r2SCAN+rVV10 gives the (001) surface of KPtVS4 (space group P42/mnm) (remark: may be polar) a surface energy of 0.5 J/m².

r2SCAN+rVV10 predicts that dhcp lanthanum metal (space group P6_3/mmc) has a shear modulus of 13 GPa and a Young's modulus of 34 GPa. In the lab, La (P63/mmc) shows a shear modulus of 14.9 GPa (dhcp) and a Young's modulus of 36.6 GPa (dhcp, 300 K).

r2SCAN predicts that NiPd11Zn4 (space group P-42m) has a volume of 14 Å³ per atom.

r2SCAN+rVV10 gives aluminium antimonate (AlSbO4) (space group P2/c) a volume of 10 Å³ per atom.